First-principles data

Compound, Space group, System, Method, "Computed direct gap E_g,dir [eV]"
MgCdZn₈Se₁₀, "P3m1, #156", +3% biaxial strain parallel to (101̄0), HSE06@PBE, 1.556
Pb2ZrSnO6, Cm, -, DFT-r2SCAN, 3.031